Simulation summary

crystal	symmetry	method	result
orthorhombic C4H6MnO6	P2_12_12_1	r2SCAN+U+rVV10	shortest H–O bond length 0.98 Å; shortest H–C bond length 1.09 Å; shortest C–O bond length 1.25 Å; shortest Mn–O bond length 2.11 Å
tetragonal Cu2Au2Sb	P4/mbm	r2SCAN	shortest Cu–Au bond length 2.66 Å; shortest Cu–Sb bond length 2.71 Å
orthorhombic EuRhO3	Pnma	r2SCAN	shortest Rh–O bond length 2.03 Å; shortest Eu–O bond length 2.30 Å
orthorhombic BaZnIn2Ge	Imm2	r2SCAN	shortest In–Ge bond length 2.71 Å; shortest Zn–In bond length 2.81 Å; shortest Ba–Ge bond length 3.63 Å
triclinic CsIn2PuBr6	P1	r2SCAN+U	shortest Pu–Br bond length 2.86 Å; shortest In–Br bond length 3.03 Å; shortest Cs–Br bond length 3.54 Å
orthorhombic Ba5PtSb2	Pnma	r2SCAN+rVV10	shortest Ba–Pt bond length 3.07 Å; shortest Ba–Sb bond length 3.52 Å
monoclinic Sc2HfZr6	C2/m	r2SCAN	shortest Sc–Zr bond length 3.14 Å; Zr–Zr nearest-neighbor distance 3.15 Å; shortest Sc–Hf bond length 3.16 Å
tetragonal NaLuMo2O8	I-4	r2SCAN	shortest Mo–O bond length 1.78 Å; shortest Lu–O bond length 2.33 Å; shortest Na–O bond length 2.44 Å
orthorhombic K2Cu(CO3)2	Fdd2	r2SCAN+U	shortest C–O bond length 1.26 Å; shortest Cu–O bond length 1.94 Å; shortest K–O bond length 2.68 Å
Ag2PdBr8	C2/m	r2SCAN+rVV10	Br–Br nearest-neighbor distance 2.42 Å; shortest Pd–Br bond length 2.49 Å; shortest Ag–Br bond length 2.59 Å
tetragonal Ba4Hg3In	I4/mmm	r2SCAN	shortest Ba–Hg bond length 3.61 Å; shortest Ba–In bond length 3.64 Å
tetragonal BaInAs	P4/nmm	r2SCAN+rVV10	shortest In–As bond length 2.55 Å; shortest Ba–As bond length 3.29 Å
monoclinic K2AgU2Se6	C2/m	r2SCAN+rVV10	shortest U–Se bond length 2.78 Å; shortest Ag–Se bond length 2.92 Å; shortest K–Se bond length 3.26 Å
tetragonal LiAgGa2Te4	I-4	r2SCAN+rVV10	shortest Ga–Te bond length 2.62 Å; shortest Li–Te bond length 2.72 Å; shortest Ag–Te bond length 2.78 Å
tetragonal Mg2RuAl	P4mm	r2SCAN	shortest Ru–Al bond length 2.50 Å; shortest Mg–Al bond length 2.71 Å
orthorhombic TaRuS4	Pmn2_1	r2SCAN+rVV10	shortest Ta–S bond length 2.35 Å; shortest Ru–S bond length 2.39 Å
monoclinic MnAsS	P2_1/c	r2SCAN	shortest As–S bond length 2.29 Å; shortest Mn–S bond length 2.45 Å
hexagonal Zr5MnAs3	P6_3/mcm	r2SCAN	shortest Zr–Mn bond length 2.67 Å; shortest Zr–As bond length 2.81 Å; Zr–Zr nearest-neighbor distance 2.81 Å
monoclinic C5H8AgBrN2	C2/c	r2SCAN+rVV10	shortest C–H bond length 1.08 Å; shortest C–N bond length 1.32 Å; shortest Ag–N bond length 2.25 Å; shortest Ag–Br bond length 2.75 Å
monoclinic InAl2CrSe6	C2/c	r2SCAN	shortest Al–Se bond length 2.36 Å; shortest Cr–Se bond length 2.56 Å; shortest In–Se bond length 2.70 Å
orthorhombic Sc2HfNi	Cmcm	r2SCAN	shortest Hf–Ni bond length 2.58 Å; shortest Sc–Ni bond length 2.63 Å
orthorhombic Pt2TiAl	Pmmm	r2SCAN	shortest Pt–Al bond length 2.62 Å; Ti–Ti nearest-neighbor distance 2.76 Å
Fe3Pd6Pt	P21/m	r2SCAN	shortest Fe–Pd bond length 2.57 Å; Pd–Pd nearest-neighbor distance 2.68 Å; shortest Pd–Pt bond length 2.71 Å
La12In3Sn	P4/mmm	r2SCAN	La–La nearest-neighbor distance 3.56 Å; shortest La–Sn bond length 3.56 Å; shortest La–In bond length 3.59 Å
monoclinic Ba2Sn3S8	C2/m	r2SCAN+rVV10	shortest Sn–S bond length 2.53 Å; shortest Ba–S bond length 3.05 Å
monoclinic LiTcF5	C2/c	r2SCAN	shortest Li–F bond length 1.85 Å; shortest Tc–F bond length 1.92 Å
tetragonal NbCoGa5	P4/mmm	r2SCAN	shortest Co–Ga bond length 2.40 Å; Ga–Ga nearest-neighbor distance 2.57 Å; shortest Nb–Ga bond length 2.80 Å
orthorhombic Cs2Cd3Te4	Ibam	r2SCAN+rVV10	shortest Cd–Te bond length 2.81 Å; shortest Cs–Te bond length 3.91 Å
monoclinic Y2AuAl3	Cm	r2SCAN	shortest Au–Al bond length 2.59 Å; Al–Al nearest-neighbor distance 2.65 Å; shortest Y–Al bond length 3.09 Å; shortest Y–Au bond length 3.10 Å
orthorhombic WCoNi	Imm2	r2SCAN	shortest Co–Ni bond length 2.51 Å; shortest W–Ni bond length 2.54 Å
monoclinic Mn4FeGa	C2/m	r2SCAN	Mn–Mn nearest-neighbor distance 2.54 Å; shortest Mn–Fe bond length 2.55 Å; shortest Mn–Ga bond length 2.61 Å
orthorhombic NbRu3P2	Pmc2_1	r2SCAN	shortest Ru–P bond length 2.24 Å; shortest Nb–P bond length 2.52 Å